Simulation summary

We ran rev-vdW-DF2 on cleavage of hydrogen from surface-bound Si<sub>2</sub>H<sub>6</sub>, with SiH<sub>3</sub>SiH<sub>2</sub> and H both staying adsorbed, on TaSi<sub>2</sub>(10-12) terminated by silicon (remark: this method missed its lab check; it probably has a faster way to split; the saddle is mainly another motion than the bond's breaking; further bonds break past the saddle) and found that its E<sub>TS</sub> relative to the gas-phase reactant is -1.24 eV. We ran RPBE//rev-vdW-DF2 on the reaction Rh(EtCp)(chd)* → Rh(cyclo[C(CHCH3)CHCHCHCH])(chd)* + H* on Rh(111) (chd: 1,3-cyclohexadiene) and found that its E<sub>TS</sub> relative to the gas-phase reactant is 1.10 eV. When the reaction SiCl2F2* → SiClF2* + Cl* on Si-terminated NbSi2(10-12) is calculated with RPBE//rev-vdW-DF2, the E<sub>TS</sub> relative to the gas-phase reactant is 0.85 eV. When the bond scission step SiCl<sub>3</sub>OC(CH<sub>3</sub>)(CHC(CH<sub>3</sub>)(O))* → SiCl<sub>2</sub>OC(CH<sub>3</sub>)(CHC(CH<sub>3</sub>)(O))* + Cl* on the Ru/Si termination of CsCl-type RuSi(110) is calculated with r2SCAN+rVV10//rev-vdW-DF2 (remark: the same calculation in rev-vdW-DF2 missed its lab check), the E<sub>TS</sub> relative to the gas-phase reactant is -0.51 eV. We ran RPBE//rev-vdW-DF2 on CH<sub>3</sub>C(CH<sub>3</sub>)O* dissociation to CH<sub>3</sub>C(CH<sub>2</sub>)O* + H* at the (111) surface of copper and found that its E<sub>TS</sub> relative to the gas-phase reactant is 1.62 eV. When the reaction Ru(EtCp)2* → Ru(cyclo[C(CHCH3)CHCHCHCH])(EtCp)* + H* on Ru(0001) precovered with 3.8 NH per nm² (1.59 nm² cell) is calculated with r2SCAN+rVV10//rev-vdW-DF2 (remark: the same calculation in rev-vdW-DF2 missed its lab check on clean surfaces' barriers; any barrier to entering the layer is left out), the E<sub>TS</sub> relative to the gas-phase reactant is -0.71 eV. We ran RPBE//rev-vdW-DF2 on the reaction Al(CH3CH(CH2)CH3)2(CH3)* → Al(CH3CH(CH2)CH3)(CH3)* + CH3CH(CH2)CH3* on Al-terminated Al3Ta(110) (remark: the saddle has no imaginary mode on a rigid slab; the path may not begin at the reactant's pose) and found that its E<sub>TS</sub> relative to the gas-phase reactant is 0.26 eV. When the reaction Ti(CH3)2Cp2* → Ti(cyclo[CCHCHCHCH])(CH3)2(Cp)* + H* on Al-terminated Al3Ti(110) precovered with 2.7 CH3CH(CH2)CH3 per nm² (1.87 nm² cell) is calculated with optB88-vdW//rev-vdW-DF2 (remark: the same calculation in rev-vdW-DF2 missed its lab check on clean surfaces' barriers; the barrier may be too high, as the path starts above the reactants' lowest state), the E<sub>TS</sub> relative to the gas-phase reactant is 0.52 eV.